Calculated properties

Experimentally, Al4C3 (R-3m) has a formation enthalpy of -51.6 kcal/mol, or -0.32 eV/atom (298 K). At the r²SCAN level, rhombohedral Al₄C₃ [R3̄m, rhombohedral] shows a formation energy from the elements of -0.22 eV atom⁻¹.
According to r2SCAN+rVV10, Ba₅P₃ (barium phosphide) [Cmcm, orthorhombic] has a formation energy from the elements of -1.08 eV atom⁻¹.